OSG (SiCOH) with one methyl group per three Si atoms (modeled as Si30C10O55H30), reaction Si-CH3 + H2S → Si-SH + CH4 of one molecule with one Si-CH3 bond, reactant complex at a single typical site: bond length 1.83 Å, Si under attack with 3 O and 1 C neighbors, departing C with 3 H and 1 Si neighbors at 110°, 111° and 112° to the bond by r2SCAN+rVV10 (remark: the glass is a bond-switching model) => distance of the departing carbon atom from the attacked silicon atom 1.83 Å, internuclear distance r between the attacked silicon and the sulfur of the attacking molecule 5.65 Å, S(molecule)–H(transferred) distance 1.34 Å, distance of the transferred hydrogen atom from the leaving carbon atom 6.23 Å
silicon oxycarbide (amorphous, 9 at% C, 0 at% H, model formula Si42C10O64), reaction Si-C + HBr → Si-Br + H-C of one molecule with one Si-C bond, at one 1.85 Å bond picked as typical, with the attacked Si bonded to 3 O and 1 C, and the leaving C to 4 Si at angles of 106°, 114° and 122° to the bond, at the transition state by r2SCAN+rVV10 (remark: the glass is a bond-switching model; the highest of 3 saddles; a higher saddle may lie on the way; the search may have missed a lower form) => distance of the departing carbon atom from the attacked silicon atom 1.99 Å, internuclear distance r between the attacked silicon and the bromine of the attacking molecule 3.18 Å, Br(molecule)–H(transferred) distance 4.48 Å, distance of the transferred hydrogen atom from the leaving carbon atom 1.11 Å